Calculated properties

Compound, Space group, Case, experiment, Functional, Remark, Ionization potential [eV]
La3ONSe2(001) slab, C2/m, "outermost layer Se, subsurface La, from the bulk band edges", -, r2SCAN meta-GGA, -, 5.52
Ba2SrCaSe4(10-1) slab, P2/m, "outermost layer BaCaSe2, subsurface Se, from the bulk band edges", -, r2SCAN+rVV10, -, 4.83
RbFe(SeO3)(SeO4), R-3m, "(10-110) slab, outermost layer O, subsurface O, O and Se, from the bulk band edges", -, r2SCAN+U, -, 7.78
CaFeO2Cl(20-1) slab, C2/m, "outermost layer OCl, subsurface Fe, from the bulk band edges", -, HSE06 hybrid DFT, -, 6.99
La3InTe6(010) slab, Cmc21, "outermost layer 2 Te, subsurface Te, from the bulk band edges", -, HSE06 hybrid DFT, -, 5.65
SrGa2O4 (strontium gallate), Ama2, "(010) slab, outermost layer Sr2O2, subsurface Ga2O2, from the bulk band edges", -, r2SCAN meta-GGA, -, 5.66
bandylite (Cu[B(OH)4]Cl), -, "(102) slab, outermost layer Cl (out of Cu2O2H2Cl2), subsurface H (out of OH), O (out of BO), half a plane of H, half a plane of H, O, B (out of BO), O (out of OH), Cu2O2H2Cl (out of Cu2O2H2Cl2) and OH, from the bulk band edges", -, HSE06 hybrid DFT, -, 8.75
ZnBeO2(101) slab, I-42d, "outermost layer half a plane of O, subsurface Zn, from the bulk band edges", -, HSE06 hybrid DFT, -, 6.78
Cu2C3N3H5I2(102) slab, P-1, "outermost layer H, subsurface CN, from the bulk band edges", -, HSE06 hybrid DFT, -, 5.60
Ca2Sn3O8, C2/m, "(100) surface, ending in Ca over 4 O, from the bulk band edges", -, r2SCAN meta-GGA, -, 4.53
cubic perovskite barium titanium oxide(211) slab, -, "outermost layer half a plane of O, subsurface BaTiO, from the bulk band edges", -, HSE06 hybrid DFT, -, 6.80
YCrO4F, C2/m, "(001) surface, ending in O over Cr, from the bulk band edges", -, r2SCAN meta-GGA, -, 8.69
Cs3U2O6(PO4), C2/c, "(111) slab, outermost layer Cs0.5O (out of CsO), subsurface Cs, from the bulk band edges", -, r2SCAN meta-GGA, -, 5.23
SbB2O4F, P32, "(10-10) surface, ending in O over SbF, from the bulk band edges", -, HSE06 hybrid DFT, -, 8.01
triclinic distrontium divanadate(001) slab, -, "outermost layer O, subsurface O and SrO2, from the bulk band edges", -, r2SCAN meta-GGA, -, 6.95
B-niobia(111) slab, C2/c, "outermost layer O, subsurface O and O, from the bulk band edges", Nb2O5 (phase not stated): ionisation energy 7.79 eV, r2SCAN meta-GGA, -, 7.54
Mn2GeO4, Pbam, "(101) surface, ending in O over O, from the bulk band edges", -, HSE06 hybrid DFT, -, 5.28
La2NiO3F2(010) slab, Cccm, "outermost layer half a plane of O, subsurface F, from the bulk band edges", -, r2SCAN+U, -, 5.89
Cu2MgSiTe4(110) slab, I-42m, "outermost layer half a plane of Cu, subsurface Te, from the bulk band edges", -, r2SCAN+rVV10, -, 5.24
RbBiSiS4(10-2) slab, P21/c, "outermost layer Bi, subsurface 2 S, from the bulk band edges", -, r2SCAN+rVV10, -, 5.70
Ca2ScWO6(10-1) slab, P21/c, "outermost layer O, subsurface O and O, from the bulk band edges", -, r2SCAN+U, -, 3.71
BaAu2S2(103) slab, I41/amd, "outermost layer half a plane of Au, subsurface S, from the bulk band edges", -, r2SCAN+rVV10, -, 4.92
SrPdWO6(11-22) slab, P312, "outermost layer half a plane of O, subsurface O, half a plane of O and SrPdW, from the bulk band edges", -, r2SCAN meta-GGA, -, 7.14
CaAgSb, Pnma, "(100) surface, ending in Ca over Ag, from the bulk band edges", -, r2SCAN meta-GGA, "The ionisation energy lies outside the usual range, so it may be wrong", 1.79